{"formula": "AgMnAuAsTe4", "sg": "I-4, tetragonal", "xc": "GGA-PBEsol", "volume [Å³ per atom]": 30}
{"formula": "rh-In2O3", "case": "sheared by +4.5% between the [1-100] and [11-20] axes", "xc": "r²SCAN", "calculated smallest direct gap [eV]": 1.740, "observed": "unstrained In2O3 (bixbyite, Ia-3): optical gap 3.71 eV"}
{"formula": "Ag5Si", "sg": "Amm2, orthorhombic", "case": "under uniaxial strain of +3% in the [100] direction", "xc": "GGA-PBEsol", "density of states within about 0.2 eV of the Fermi level [states/eV per atom]": 0.310, "energy relative to the unstrained cell [meV/atom]": 3.961, "uniaxial stress, positive in tension [GPa]": 2.703}
{"formula": "C14H4S12", "sg": "P-1, triclinic", "xc": "GW (G₀W₀@r²SCAN)", "calculated smallest direct gap [eV]": 2.740}
{"formula": "CaMnTeSO8", "sg": "P3m1, trigonal", "xc": "PET-OMat-S (machine-learned potential)", "remark": "without LO-TO splitting", "highest zone-center phonon frequency [cm⁻¹]": 1076}
{"formula": "LaCdGa", "sg": "P63/mmc, hexagonal", "xc": "PET-OMat-S (machine-learned potential)", "bulk modulus [GPa]": 53}
{"formula": "BeMg4S5", "sg": "R3m, rhombohedral", "xc": "GGA-PBEsol", "remark": "doubtful", "mean electron effective mass [electron masses]": 0.26}
{"formula": "CuCNO", "sg": "P63mc, hexagonal", "xc": "r²SCAN", "volume [Å³ per atom]": 12}